DFT results

At the r2SCAN level, Ba3Sc2Bi4 [C2/m] (-0.75% biaxial strain in the (100) plane) shows a distance from Sc to its farthest first-shell neighbor of 3.005 Å and a (100) out-of-plane strain of 0.602 %.